First-principles data

1. cubic Ag2AlSc (Fm-3m, No. 225): r2SCAN bulk modulus 105 GPa
2. Sc5Ni2Ga5 (C2/m): r2SCAN absorption of a small sphere in water (400 to 700 nm) 14 μm²/μm³, absorption of a small sphere in water (700 to 1350 nm) 5.5 μm²/μm³
3. molysite (Cl3Fe): r2SCAN+U+rVV10 shifted to the HSE06 gap refractive index at long wavelengths 2.08, electronic permittivity 4.32, refractive index at 589 nm 2.24, birefringence at long wavelengths 0.093, birefringence at 589 nm 0.145, Abbe number 7.1
4. trigonal AgF6LiPd (P-31c, No. 163): r2SCAN mean Bader basin volume (Li) 3.0 Å³, mean Bader basin volume (Ag) 18.2 Å³, mean Bader basin volume (Pd) 10.7 Å³, mean Bader basin volume (F) 14.2 Å³